Calculated properties

- YScTa₂O₈ (space group P2, No. 3): MACE-MPA-0 (machine-learned potential) Hill shear modulus 53.04 GPa, aggregate Young's modulus Y (VRH) 141.8 GPa, ν_H 0.337, longitudinal wave velocity of the polycrystalline aggregate 5.606 km/s, transverse wave speed c_T in a polycrystalline solid 2.783 km/s, elastic Debye temperature θ_D 399.5 K
- Fe₃CoNi₈ (space group Pmmm, No. 47), biaxial ε_∥ = -2.4%, (001) plane: DFT (PBEsol) maximum first-shell bond length around cobalt 2.471 Å, strain perpendicular to the (001) plane 2.707 %